Simulation summary

scalar-relativistic r²SCAN gives a pair of neutral Ca and Tc atoms in vacuum (lowest-energy electronic solution found) a highest occupied orbital energy (2 Å apart) of -3.66 eV and a highest occupied orbital energy (2.2 Å apart) of -3.74 eV.
scalar-relativistic r²SCAN predicts that a pair of neutral Mg and Os atoms in vacuum (lowest-energy electronic solution found) has a highest occupied orbital energy (1.2 Å apart) of -3.74 eV, a highest occupied orbital energy (1.3 Å apart) of -3.53 eV, a highest occupied orbital energy (1.4 Å apart) of -4.09 eV, a highest occupied orbital energy (1.5 Å apart) of -3.87 eV, a highest occupied orbital energy (1.6 Å apart) of -3.60 eV and a highest occupied orbital energy (1.8 Å apart) of -3.15 eV.